When an I atom (bonded to Hf; I-Hf 2.69 Å; one of 2 alike) of intact adsorbed HfI4 on amorphous SiO2 with 4.1 OH per nm² (coverage 0.69 per nm²) is calculated with r²SCAN+rVV10 (remark: one small patch, and a learned potential made the glass; the surface is metastable, as it has a lower form), the height above the adsorbate-free surface's top heavy atom is 1.8 Å.